DFT results

r2SCAN+rVV10 run on single copper adatom at a close-packed step of Au(100) finished: distance to the nearest Au atom (at the step's foot) = 2.52 Å, Bader charge (at the step's foot) = 0.35 e, magnitude of its Hirshfeld spin moment (at the step's foot) = 0.00 μB